formula, space group, system, method, remark, result, experiment
IrRhZnGa, F4̄3m, "(110) surface plane, 8.5 Å film", DFT-PBEsol, -, work function 4.92 eV, -
Fe₆Al₂B, P6̄2m, -, DFT-r2SCAN, -, lattice constant a 6.439 Å; lattice constant c 2.886 Å, -
MgNiSi, P4/nmm, "(100) surface plane, 7.7 Å film", DFT (LDA), doubtful: it includes the strain energy of another functional's geometry, surface energy 1.43 J/m², -
niobium monocarbide (NbC), P6̄m2, -, DFT-HSE06, -, calculated band gap 0.00 eV, "NbC (phase not stated): band gap = 0 eV (a metal, no gap)"
Sc2MnRh5B2, P4/mbm, "Co substituting for Mn, 1 in 4", DFT-r2SCAN, not the ground state, density of states within about 0.4 eV of the Fermi level 0.354 states/eV per atom; spin polarisation near the Fermi level 17.64 %; net spin moment of the cell 16.33 μB; largest spin moment on one atom 4.088 μB, -
distrontium cuprate (Sr₂CuO₃), Immm, "point defect Nb_Cu, 1 in 5", DFT-r2SCAN, -, lattice constant a 3.541 Å; lattice constant b 3.960 Å; lattice constant c 12.78 Å; mean distance from the doped site to its 4 nearest neighbours 1.950 Å; change in volume per atom 3.186 %, -
W₂Se₃Te, P2/m, "atomically thin sheet, 1 layer", r²SCAN+D3(BJ), -, hole mass (harmonic mean over directions) 0.441 m_e, -
SrRu₂O₆, P3̄1m, -, DFT (LDA), -, energy of formation -1.82 eV per atom, -
SrPdSb, -, "(112̄0)-oriented film, about 9 Å thick (on the ordered crystal's own axes)", DFT-PBEsol, -, density of states within about 0.2 eV of the Fermi level 0.707 states/eV per atom, -
La3Si2C2, I4/mmm, "(100) surface, 7.6 Å film", DFT-HSE06, -, calculated band gap 0.00 eV, -
InYGa, P6̄2m, -, DFT-r2SCAN, -, density of states within about 0.4 eV of the Fermi level 0.519 states/eV per atom, -
Ca₃PdGa₃Ge₂, P31m, "point defect Pd_Ge⁰, 54-atom cell", r²SCAN+D3(BJ)-ATM, -, density of states within about 0.4 eV of the Fermi level 0.317 states/eV per atom, -
Cd5Hg3Se6Te2, P1, "neutral Hg vacancy (next to 4 Se), 32-atom cell, from the pure elements", DFT-r2SCAN, -, defect formation energy 2.27 eV, -
BaNiO2, -, "(100) film, about 14 Å thick, with S for the outermost O", DFT-PBEsol, -, net moment 0.03 μB per atom, -
Na2HOBr, P21/m, "(010) surface, 3.7 Å film", HISS+SOC, -, calculated smallest direct gap 5.655 eV, -
Y₃NiIn₂Ga₃, P6̄2m, "(101̄0) surface plane, 18.4 Å film", r²SCAN+rVV10, -, surface energy 1.15 J/m², -
silver sulphide (Ag₂S), P2₁2₁2₁, "(001) surface plane, 10.6 Å film", r²SCAN+D4, -, calculated band gap 0.41 eV, bulk Ag2S (P21/c): band gap = 1.0 eV (300 K)
wurtzite gallium(III) arsenide, -, "point defect Mo_Ga, 1 in 18", r²SCAN+rVV10, -, calculated widest gap near the Fermi level 0.322 eV; calculated gap between filled and empty levels 0.000 eV, "GaAs (phase not stated): band gap = 1.42 eV (approximate, undoped)"
BSe, Fmm2, -, HSE06+D3, -, volume 16.6 Å³ per atom, -
V₂Mn₃CoSi₂, R3m, "(112̄0) surface plane, 3.9 Å film", DFT-PBEsol, doubtful, surface energy 2.83 J/m², -
CuGaSi₂O₆, R3, "point defect Ga_Si⁰ (site 2 of 2), 40-atom cell", DFT (LDA), doubtful, net spin moment of the cell 0.000 μB; largest spin moment on one atom 0.000 μB, -
Nb₈Pt, I4/mmm, "(110) surface plane, 13.7 Å film", DFT-PBEsol, -, density of states within about 0.2 eV of the Fermi level 1.056 states/eV per atom, -
Zr₄Cu₄SiGe₃As₄, I4̄2m, -, DFT-r2SCAN, -, energy of mixing from ZrCuGeAs and ZrCuSiAs in the P4/nmm structure 1.459 meV/atom, -
ZrSe2, R-3m, -, r²SCAN+D3(BJ), -, shear modulus (Hill average) 16.97 GPa; Young's modulus (Hill average) 43.51 GPa; elastic constant C11 115.6 GPa; elastic constant C12 24.32 GPa; elastic constant C13 9.42 GPa; elastic constant C33 34.86 GPa, -
CsRbBr₂F₂, Cmcm, -, HLE17, -, mean electron mass 2.66 electron masses, -
NbRu₂RhAl₂, P4mm, "point defect Ag_Ru (14-fold site), 1 in 8", HSEsol, -, density of states within about 0.4 eV of the Fermi level 0.361 states/eV per atom, -
caesium borohydride (CsBH₄), F4̄3m, -, DFT-HSE06, -, energy of formation -0.43 eV per atom, "CsBH4 (Fm-3m): formation enthalpy = -264 kJ/mol, or -0.456 eV/atom (298 K)"
YScIn₂N₄, P2₁/m, "(010) surface plane, 5.0 Å film", DFT-r2SCAN, -, ionization potential 3.97 eV, -
TiW₄Si₁₀, I4/mmm, "point defect Cr_W (site 1 of 2), 25% Cr", DFT-PBEsol, -, density of states within about 0.4 eV of the Fermi level 0.221 states/eV per atom, -
Bi₅S₇, C2/m, "point defect v_S⁰ (site 3 of 4), 36-atom cell, S-rich", DFT-PBEsol, -, defect formation energy 1.23 eV, -
zinc orthovanadate (Zn₃V₂O₈), R3̄m, -, r²SCAN+D3(BJ)-ATM, -, mean electronic relative permittivity 4.448; long-wavelength refractive index (mean over directions) 2.109; birefringence (extraordinary less ordinary index) 0.044, -
SnMoSe4, -, "Br substituting for Se (next to 2 Mo and 1 Sn) in a sheet, 1 in 24", DFT-PBEsol, -, work function 5.22 eV, -